DFT results

According to r2SCAN+U, Cr3(PO4)2 (P-1) has an average Cr Bader charge of 1.52 e, an average P Bader charge of 3.88 e and an average O Bader charge of -1.54 e. At the r²SCAN level, magnesium iron phosphide (Mg2Fe3P) (R-3m) shows an average Mg Bader charge of 1.57 e, an average Fe Bader charge of -0.58 e and an average P Bader charge of -1.40 e. At the r²SCAN level, yttrium nickel germanide (YNi2Ge) (Pnma) shows an average Y Bader charge of 1.66 e, an average Ni Bader charge of -0.57 e and an average Ge Bader charge of -0.51 e. According to r²SCAN, half-Heusler TiCoAs (F-43m) has an average Ti Bader charge of 1.42 e, an average Co Bader charge of -0.63 e and an average As Bader charge of -0.79 e. According to r²SCAN, YCu9Sn2 (P4/mbm) has an average Y Bader charge of 1.74 e, an average Cu Bader charge of -0.20 e and an average Sn Bader charge of 0.02 e. At the r²SCAN level, manganese nickel silicide (MnNi12Si3) (P4/mmm) shows an average Mn Bader charge of 0.69 e, an average Ni Bader charge of -0.17 e and an average Si Bader charge of 0.44 e. According to r2SCAN+rVV10, rubidium uranium selenide (Rb2U3Se8) (C2/m) has an average Rb Bader charge of 0.83 e, an average U Bader charge of 2.01 e and an average Se Bader charge of -0.96 e. According to r²SCAN, francium sodium gallium fluoride (Fr2NaGaF6) (R-3m) has an average Fr Bader charge of 0.94 e, an average Na Bader charge of 0.91 e, an average Ga Bader charge of 2.17 e and an average F Bader charge of -0.83 e. At the r2SCAN+rVV10 level, Ca2 P2 S6 (C2/m) shows an average Ca Bader charge of 1.52 e, an average P Bader charge of 1.31 e and an average S Bader charge of -0.94 e. At the r²SCAN level, intermetallic MoNi12In3 (P4/mmm) shows an average Mo Bader charge of 0.79 e, an average Ni Bader charge of -0.20 e and an average In Bader charge of 0.53 e. According to r²SCAN, Sr2AgSbO6 (P21/c) has an average Ag Bader charge of 1.16 e, an average Sr Bader charge of 1.63 e, an average Sb Bader charge of 3.01 e and an average O Bader charge of -1.24 e. According to r²SCAN, neodymium tantalum oxide (Nd3TaO7) (Cmcm) has an average Nd Bader charge of 2.22 e, an average Ta Bader charge of 3.03 e and an average O Bader charge of -1.39 e.